DFT results

According to LAK on r2SCAN geometries, an O atom (neighbours Ga at 1.84 Å (which has 4 O), Zn at 1.99 Å (4 O), In at 2.11 Å (5 O), In at 2.61 Å (4 O); 3.28 Å from the defect) at an O vacancy with one H 2.6 Å away (charge -1; as H on metal; the missing O was bonded to 2 In and 2 Zn; the metals nearest to the vacant site are In at 1.6 Å, In at 2.0 Å, Zn at 2.2 Å, Zn at 2.3 Å and Ga at 3.4 Å) in amorphous InGaZnO4 of low density (5.24 g/cm³) (remark: such values missed their lab check; a learned potential made the glass; metals trap two of the electrons, and in HSE06 such forms are almost never as stable as charge +1) has an oxygen-17 quadrupolar coupling C_Q of -3.08 MHz and an asymmetry parameter η of the electric field gradient tensor of 0.63.
At the HSE06 on r2SCAN geometries level, an O atom (bonded to 2 In, 1 Ga and 1 Zn; 2.74 Å from the defect) at an O vacancy holding two H (charge 0; as two H on metals; the missing O was bonded to 3 In and 1 Zn; nearest metals In at 2.1 Å, In at 2.1 Å, Zn at 2.3 Å, In at 2.5 Å and Zn at 2.9 Å) in a-In–Ga–Zn–O with cation ratio In:Ga:Zn = 3:1:1 (remark: such values missed their lab check; a learned potential made the glass) shows an oxygen-17 quadrupolar coupling C_Q of -2.33 MHz.
At the HSE06 on r2SCAN geometries level, an O atom (bonded to 2 In and 2 Zn; 2.72 Å from the defect) at an O vacancy holding one H (charge +1; as H on metal; the missing O was bonded to 2 In and 2 Zn; nearest metals Zn at 1.9 Å, In at 2.2 Å, In at 2.3 Å, Zn at 2.7 Å and In at 3.8 Å) in non-crystalline In-Zn oxide of metal composition In:Zn = 5:1 (remark: such values missed their lab check; a learned potential made the glass; the sign means little, as η is near 1) shows an oxygen-17 quadrupolar coupling C_Q of 0.98 MHz.
According to LAK on r2SCAN geometries, an O atom (bonded to 2 In and 2 Zn; 3.12 Å from the defect) at an O vacancy holding one H (charge +1; as H on metal; the missing O was bonded to 3 Zn; nearest metals Zn at 1.7 Å, Zn at 1.8 Å, Zn at 2.7 Å, Zn at 2.9 Å and Zn at 3.2 Å) in amorphous In-Zn oxide (In:Zn = 1:2) (remark: such values missed their lab check; a learned potential made the glass) has an oxygen-17 quadrupolar coupling C_Q of -1.69 MHz.
According to LAK on r2SCAN geometries, an O atom (bonded to 3 Zn at 1.88 to 1.93 Å) in amorphous Ga-Zn oxide (Ga:Zn = 1:2) (defect-free, quenched sample 4) (remark: such values missed their lab check; a learned potential made the glass) has an oxygen-17 quadrupolar coupling C_Q of 4.64 MHz.
At the r2SCAN level, an O atom (bonded to 1 In, 1 Ga and 1 Zn; 2.57 Å from the defect) at an O vacancy (charge 0; the missing O was bonded to 1 In, 1 Ga and 1 Zn; nearest metals In at 1.8 Å, Ga at 2.5 Å, Zn at 2.6 Å, Zn at 2.7 Å and In at 3.3 Å) in a-In–Ga–Zn–O with cation ratio In:Ga:Zn = 3:2:1 (remark: such values missed their lab check; a learned potential made the glass; it may ionize in a larger cell) shows an oxygen-17 quadrupolar coupling C_Q of 5.05 MHz and an asymmetry parameter η of the electric field gradient tensor of 0.35.
At the r2SCAN level, an O atom (bonded to 3 Ga; 1.57 Å from the defect) at interstitial H (charge +1; as a hydroxyl; nearest metals Ga at 2.4 Å, Ga at 2.5 Å, Ga at 2.6 Å, In at 2.8 Å and Ga at 2.8 Å) in non-crystalline In-Ga oxide of metal composition In:Ga = 1:5 (remark: such values missed their lab check; a learned potential made the glass) shows an oxygen-17 quadrupolar coupling C_Q of 4.32 MHz and an asymmetry parameter η of the electric field gradient tensor of 0.12.
At the r2SCAN level, an O atom (bonded to 3 Ga; 3.82 Å from the defect) at an O vacancy (charge 0; the missing O was bonded to 1 In and 2 Ga; nearest metals Ga at 1.3 Å, In at 1.9 Å, Ga at 2.0 Å, Zn at 3.3 Å and Ga at 3.4 Å) in a-In–Ga–Zn–O with cation ratio In:Ga:Zn = 1:4:1 (remark: such values missed their lab check; a learned potential made the glass) shows an oxygen-17 quadrupolar coupling C_Q of 4.77 MHz and an asymmetry parameter η of the electric field gradient tensor of 0.65.
According to r2SCAN with semicore states, an O atom (bonded to 2 Ga and 1 Zn at 1.86 to 2.02 Å) in amorphous Ga-Zn oxide (Ga:Zn = 5:1) (defect-free, quenched sample 5) (remark: such values missed their lab check; a learned potential made the glass; the sign means little, as η is near 1) has an oxygen-17 quadrupolar coupling C_Q of -4.32 MHz.
According to r2SCAN, an O atom (bonded to 2 In and 1 Ga; 2.53 Å from the defect) at interstitial H (charge -1; as H on metal; nearest metals Ga at 1.7 Å, In at 2.0 Å, Ga at 2.6 Å, In at 3.6 Å and Ga at 3.7 Å) in non-crystalline In-Ga oxide of metal composition In:Ga = 3:1 (remark: such values missed their lab check; a learned potential made the glass; usually not the lowest form at this charge) has an oxygen-17 quadrupolar coupling C_Q of 5.78 MHz and an asymmetry parameter η of the electric field gradient tensor of 0.32.
At the r2SCAN with semicore states level, an O atom (bonded to 2 In and 1 Ga at 1.86 to 2.18 Å) in a-In–Ga–Zn–O with cation ratio In:Ga:Zn = 2:1:3 (defect-free, quenched sample 7) (remark: such values missed their lab check; a learned potential made the glass) shows an oxygen-17 quadrupolar coupling C_Q of 4.03 MHz.
At the r2SCAN with semicore states level, an O atom (bonded to 2 Ga and 2 Zn at 1.90 to 2.27 Å) in non-crystalline Ga-Zn oxide of metal composition Ga:Zn = 1:1 (defect-free, quenched sample 7) (remark: such values missed their lab check; a learned potential made the glass) shows an oxygen-17 quadrupolar coupling C_Q of -3.35 MHz.